Simulation summary

- In₅Ag₂ (No. 12): DFT (LDA) density of states within about 0.2 eV of the Fermi level 0.392 states/eV per atom
- NiPdSi₂ (110) (No. 25), d_slab = 4.6 Å: DFT (r2SCAN) density of states within about 0.2 eV of the Fermi level 0.258 states/eV per atom
- Fe₂MoTi (110) (No. 123), d_slab = 8.3 Å: DFT-PBE density of states within about 0.2 eV of the Fermi level 1.145 states/eV per atom, spin polarisation near the Fermi level -12.90 %, largest spin moment on one atom 1.307 μB
- CaLi2, (10-10) film, about 11 Å thick: DFT-PBE density of states within about 0.2 eV of the Fermi level 0.724 states/eV per atom
- ZrN, thin (101̄0)-oriented layer, ca. 8 Å thick, outermost zirconium exchanged for titanium: DFT (r2SCAN) density of states within about 0.2 eV of the Fermi level 0.324 states/eV per atom
- MoPt2-type Ni₂V (010), d_slab = 5.3 Å: DFT-PBEsol density of states within about 0.2 eV of the Fermi level 1.745 states/eV per atom
- AlCu₂Au (No. 47): DFT-PBEsol density of states within about 0.2 eV of the Fermi level 0.308 states/eV per atom, mean Fermi velocity 9.508 10⁵ m/s, shear modulus (Hill average) 39.37 GPa, Young's modulus (Hill average) 108.6 GPa, Poisson's ratio (Hill average) 0.379, longitudinal speed of sound in a polycrystal 4.366 km/s
- AuPt (112̄0) (No. 187), d_slab = 9.7 Å: WC (remark: doubtful) density of states within about 0.2 eV of the Fermi level 0.656 states/eV per atom
- Ir₂P (111) (No. 225), d_slab = 16.1 Å: WC (remark: doubtful: the k-mesh, or the interpolation on it, may be too coarse) density of states within about 0.2 eV of the Fermi level 0.325 states/eV per atom
- CsCl-type CoGa: DFT-PBEsol density of states within about 0.2 eV of the Fermi level 0.634 states/eV per atom, mean Fermi velocity 2.516 10⁵ m/s
- InCuRuCr (110) (No. 99), d_slab = 4.5 Å: DFT-PBEsol (remark: not the ground state; doubtful: the cells may differ in a second way, such as a distortion that only some of them made, so their differences needn't come from the stated change) density of states within about 0.2 eV of the Fermi level 0.865 states/eV per atom, spin polarisation near the Fermi level 25.55 %, largest spin moment on one atom 2.469 μB
- NbGeSb (100) (No. 129), d_slab = 3.7 Å: DFT-PBEsol density of states within about 0.2 eV of the Fermi level 1.042 states/eV per atom